a TaPt2/GaAs (001) Schottky contact was studied in r2SCAN with HSE06 band edges (remark: this method failed its lab check), where its electron barrier equals 0.60 eV and its hole barrier equals 0.63 eV.
VGe2 on H-terminated diamond(001) was studied in r2SCAN with HSE06 band edges (remark: this method failed its lab check), where its electron barrier equals 4.95 eV and its hole barrier equals 0.34 eV.
an AlAs (110) [F-43m]/ZnSnAs2 (110) [I-42d] heterostructure was studied in r2SCAN+rVV10 (remark: not checked against measurements), where its valence offset (film less substrate) equals -0.71 eV and its conduction offset (film less substrate) equals 0.68 eV.
Within HSE06+SOC, the interface of Ge with Ga0.1875Al0.8125As, strained to Ge (110) is found to have a hole barrier from the first layer into the second of 1.131 eV, a calculated first layer's gap of 0.716 eV and a calculated second layer's gap of 1.959 eV.
Within r2SCAN+rVV10, P21/c LaVO4(010) on I-42d CdGeAs2(110) is found to have a work of separation of 0.74 J/m², a shortest distance across of 1.90 Å and an interface dipole of -0.98 eV.
W on amorphous SiO2 was studied in r²SCAN (remark: a learned potential made the glass), where its effective work function equals 4.236 eV and its work function of the parted electrode equals 4.338 eV.
the interface of ZnO with Zn0.8125Mg0.1875O, strained to GaN (10−10) was studied in HSE06+SOC (remark: this method failed a lab check: barrier for holes), where its hole barrier from the first layer into the second equals 0.139 eV.
Within r2SCAN+rVV10 with HSE06 band edges, an InAs (110) [F-43m]/UO3 (110) [Pm-3m] heterostructure is found to have a valence offset (film less substrate) of 1.78 eV and a conduction offset (film less substrate) of -0.27 eV.
Within r2SCAN+rVV10 with HSE06 band edges, PtTeS on MoSTe (remark: unreliable, as it has next to no gap; this method failed a lab check: barrier for holes) is found to have a hole barrier from the lower sheet into the upper of 0.845 eV.
the Hf (0001) [P63/mmc]/NbRh3 (111) [Pm-3m] interface was studied in r2SCAN+rVV10, where its work of separation equals 5.19 J/m², its shortest distance across equals 2.55 Å and its contact potential equals -0.40 eV.
an a-Ga0.6Hf0.4O1.7/GaN stack was studied in r2SCAN with hybrid band edges (remark: a learned potential made the glass), where its hole barrier equals 1.124 eV.
Within r2SCAN+rVV10, the ZrSi2 (001) [Cmcm]/CuScO2 (10-10) [P63/mmc] interface (remark: this method failed a lab check: work of separation) is found to have a work of separation of 1.25 J/m².